Calculated properties

Task: estimate the GAM result for CaTa2O6 (space group P4/mmm) (remark: doubtful).
Answer: direction-averaged hole mass mh (harmonic mean) 1.583 m_e

Q: What does SevenNet-l3i5 (machine-learned potential) give for Pb6S5Se (space group C2/m)?
A: The K0 is 51 GPa.

Q: What does PBEsol+U give for SrTiF₆ (strontium hexafluorotitanate) (space group #166)?
A: The lowest zone-centre optic mode frequency (negative when imaginary) is -36.96 cm⁻¹, the ⟨ε∞⟩ is 2.616, the static refractive index n(0) averaged over directions is 1.617 and the linear birefringence (e-ray index minus o-ray index) is 0.044.

Q: What does r²SCAN+rVV10 give for TiWS₂Te₂ (space group #187)?
A: The largest atomic spin magnetic moment is 0.117 μ_B.

Task: estimate the PBEsol result for NaPSe₂ (space group #160).
Answer: formation energy per atom -0.4 eV per atom

Task: estimate the HSE06+BSE result for ordered Hf₀.₅Ti₀.₅O₂ (space group #109).
Answer: binding energy of the lowest zero-momentum exciton 0.598 eV, spectral position of the lowest-energy bright exciton 3.591 eV and n_BSE(589 nm) 2.386
As measured, Hf0.5Ti0.5O2 (orthorhombic, Pbcn) has a refractive index of 2.08 (film, at 550 nm, as deposited, XPS Hf:Ti 0.48:0.52).

Q: What does PBEsol give for ZnCd₂Al₂S₆ (space group #1)?
A: The calculated band-gap energy is 2.1 eV.

Q: What does N12 give for Sc₃PtGa₂Al₃ (space group #189)?
A: The volume is 17 A^3/atom.